DFT results

## Cs₆LaSc(AsO₄)₄ (Pm)
NEVPT2 results
Cr³⁺ ⁴T2 band energy: 1.43 eV
Cr³⁺ ⁴T1(F) band energy: 2.30 eV

## InTiAsO₆ (P312)
NEVPT2 results
Cr³⁺ ⁴T2 band energy: 1.41 eV
Cr³⁺ ⁴T1(F) band energy: 2.28 eV

## LiInSiO₄ (Pnma)
NEVPT2 results
Cr³⁺ ⁴T2 band energy: 1.71 eV
Cr³⁺ ⁴T1(F) band energy: 2.71 eV

## SrAl₂GeO₆ (P1̄)
NEVPT2 results
Cr³⁺ ⁴T2 band energy: 1.87 eV
Cr³⁺ ⁴T1(F) band energy: 2.93 eV

## AlVMoO₇ (P2₁)
NEVPT2 results
Cr³⁺ ⁴T2 band energy: 2.05 eV
Cr³⁺ ⁴T1(F) band energy: 3.07 eV

## AlVO4 (Cmcm)
NEVPT2 results
Cr³⁺ ⁴T2 band energy: 2.06 eV
Cr³⁺ ⁴T1(F) band energy: 3.12 eV

## johachidolite CaAlB₃O₇
NEVPT2 results
Cr³⁺ ⁴T2 band energy: 2.16 eV
Cr³⁺ ⁴T1(F) band energy: 3.42 eV

## CsInMo₂O₈ (P3̄m1)
NEVPT2 results
Cr³⁺ ⁴T2 band energy: 1.87 eV
Cr³⁺ ⁴T1(F) band energy: 2.86 eV